Calculated properties

HSE06 hybrid DFT gives Ga-site Fe complexed with interstitial Be in gallium nitride (charge +1, spin 2, about Cs symmetry, nucleus: Ga with 4 N at 1.92 to 1.96 Å, 3.15 Å from the atom with the most spin, mean of 2 alike) (remark: the isotropic part lacks core polarization) an isotropic ⁶⁹Ga hyperfine coupling a of 11.2 MHz and an axial ⁶⁹Ga hyperfine coupling b (A∥ = a + 2b) of 1.14 MHz.

PBEsol on HSE06 geometries predicts that vanadium (V, which isn't a vacancy) on Ga's site in InGaZnO4 (P2/m) (Ga and Zn ordered in rows, charge 0, spin 1, about Cs symmetry, nucleus: Ga with 5 O at 1.87 to 2.17 Å, 3.32 Å from the atom with the most spin, mean of 2 alike) (remark: the isotropic part lacks core polarization) has an isotropic ⁶⁹Ga hyperfine coupling a of 26.3 MHz and an axial ⁶⁹Ga hyperfine coupling b (A∥ = a + 2b) of 0.55 MHz.

PBEsol on HSE06 geometries predicts that Ga-site Ca complexed with Ga-site Fe in beta-gallium(III) oxide (C2/m, no. 12) (charge -1, spin 5/2, on the Ga site with 6 O at a mean 2.00 Å and the Ga site with 6 O at a mean 2.00 Å, about C1 symmetry, nucleus: Ga with 4 O at 1.80 to 1.86 Å, 3.33 Å from the atom with the most spin) (remark: the isotropic part lacks core polarization) has an isotropic ⁶⁹Ga hyperfine coupling a of 19.9 MHz and an axial ⁶⁹Ga hyperfine coupling b (A∥ = a + 2b) of 1.42 MHz.

DD-PBE0 on HSE06 geometries gives Ga on As's site next to Ga on As's site in zinc-blende GaAs (F-43m) (charge 0, spin 1, about Cs symmetry, nucleus: Ga with 3 As at 2.44 to 2.52 Å and 1 Ga at 2.56 Å, 2.56 Å from the atom with the most spin, mean of 2 alike) (remark: the ground state is unsure; the isotropic part lacks core polarization) an isotropic ⁶⁹Ga hyperfine coupling a of 20.3 MHz and an axial ⁶⁹Ga hyperfine coupling b (A∥ = a + 2b) of 3.68 MHz.

HSE06 hybrid DFT predicts that Cd on Ga's site next to Mg on Ga's site in zinc-blende GaP (F-43m) (charge -1, spin 1/2, about Cs symmetry, nucleus: Ga with 4 P at 2.30 to 2.37 Å, 2.3 Å from the atom with the most spin, mean of 2 alike) (remark: the isotropic part lacks core polarization) has an isotropic ⁶⁹Ga hyperfine coupling a of -46.2 MHz and an axial ⁶⁹Ga hyperfine coupling b (A∥ = a + 2b) of -1.22 MHz.